When CHF2 on Rh(111) is calculated with rev-vdW-DF2, the net Bader charge of the adsorbate is -0.23 e, the ΔΦ upon adsorption (1 adsorbate per 1.01 nm²) is 0.11 eV and the highest harmonic vibrational frequency of the adsorbate is 2931 1/cm.
When the band of the symmetric C-H stretch of CH3 bonded to Si (2 modes per cell) at the reacting site after the step O-H* + SiMe3Cl → O-SiMe2Cl* + CH4 on a-SiO2 (4.1 OH/nm²) (slab model with a cell area of 1.5 nm²) is calculated with DFT-PBEsol (remark: such values missed their lab check in r2SCAN+rVV10; one small patch, and a learned potential made the glass; the product may have lower forms), the harmonic band position averaged over modes with intensities as weights is 2957 1/cm.
When a C atom (bonded to H, O and C, and to 2 Ru of the surface) of intact adsorbed butanal on bare Ru(0001) surface (at a coverage of 0.99/nm²) is calculated with r²SCAN+rVV10, the bond length d(C-H) is 1.21 Å, the bond length d(C-O) is 1.35 Å, the d(C–C) is 1.52 Å, the shortest C(adsorbate)–Ru(surface) bond length is 2.16 Å, the longest C–Ru bond length to the surface is 2.26 Å and the height h above the top non-H atom of the adsorbate-free slab is 1.8 Å.
We ran r²SCAN-D4//ωB97X-D3(BJ) on the unimolecular decomposition of C2HF(g) to C2F(g) and H(g) (parent molecule: fluoroacetylene) (remark: not checked against measurements) and found that its bond dissociation energy at 0 K is 5.49 eV.
When the unimolecular gas-phase decomposition of GeH2(PH3) to GeH2 + PH3 is calculated with PBE0-D3(BJ)//ωB97X-D3(BJ) (remark: not checked against measurements), the bond dissociation energy at 0 K is 0.99 eV.
When Mg in an interstitial position in Si (chemical potentials referenced to the elemental phases) is calculated with r²SCAN with HSE06 band edges (remark: a lower state may be missing; not checked against measurements), the midgap formation energy is 1.89 eV and the energetically most favorable charge state, Fermi level halfway between VBM and CBM is 2 e.
When a neutral Ga atom on In's site in bare InP(001)(2×4) mixed-dimer surface (2.77 nm² simulation cell) is calculated with ωB97M-V//r²SCAN+rVV10 (remark: r2SCAN+rVV10 missed its lab check), the ΔE_seg(L6→L1, the top layer), negative for favourable segregation is 0.31 eV, the segregation energy from the sixth atomic layer to the second atomic layer (a fourfold site next to one cation) (negative if favourable) is 0.16 eV, the segregation energy from the sixth atomic layer to the second atomic layer (a fourfold site next to two cations) (negative if favourable) is 0.26 eV, the segregation energy from the sixth atomic layer to the second atomic layer (a threefold site next to one cation) (negative if favourable) is 0.18 eV and the energy change on moving the atom from the sixth to the fourth layer is -0.08 eV.
When Ag on the Ge site in ordered Ge0.25Si0.75 (P-4m2) (chemically ordered alloy) is calculated with DD-RSH-CAM (remark: this method missed its lab check), the q_max (stable charge states) is 1 e and the lowest stable charge state is -1 e.
When wurtzite-structure GaN with 6.25% cation-site occupancy by silicon and 2.08% charge-compensating metal-site vacancies (single-domain, fully relaxed Ga44Si3N48 supercell, one special quasi-random structure) is calculated with DFT-r2SCAN (remark: the same calculation in r2SCAN+rVV10 missed its lab check), the d33 is 2.5 pm/V, the d31 is -1.3 pm/V, the d15 is -3.0 pm/V and the effective piezoelectric coefficient d33,f of a clamped film along c is 1.92 pm/V.
When F on O's site next to interstitial F in monoclinic HfO2 (P21/c) (charge +1, spin 1/2, on the O site with 3 Hf at a mean 2.08 Å, about C1 symmetry, nucleus: Hf with 6 O at 2.04 to 2.22 Å and 2 F at 2.22 to 2.43 Å, 2.21 Å from the atom with the most spin) is calculated with PBEsol on HSE06 geometries (remark: a lower, rearranged state exists; the isotropic part lacks core polarization), the ¹⁷⁷Hf Fermi contact hyperfine interaction is -7.41 MHz and the b(¹⁷⁷Hf) in A∥ = a + 2b is 0.93 MHz.
When the OH⁻-induced Si-Si cleavage of Si(OSiH3)(SiH3)2-SiH3 in water (a cluster model of the Si side of the Si/native oxide interface) (3 additional explicit H₂O, etchant at 1 mol L⁻¹, associative reaction path) is calculated with r²SCAN-D4/SMD//B3LYP-D4 (remark: this method missed its lab check; in ωB97M-V/SMD it lies below a neighboring minimum, so is no barrier from that side), the ΔG‡(TS1) vs. separated reactants (Si–O formation + H transfer, 25 °C) is 28.8 kJ mol⁻¹ and the Gibbs free energy of TS3 (H transfer) relative to the separated reactants at 25 °C is 2.9 kJ mol⁻¹.
We ran rev-vdW-DF2 on CCHCHCC adsorbed on Cu(111) and found that its d(C_ads–Cu_surf), shortest is 1.92 Å, its max. C-C bond length (adsorbate) is 1.41 Å and its largest C-H bond length inside the adsorbate is 1.10 Å.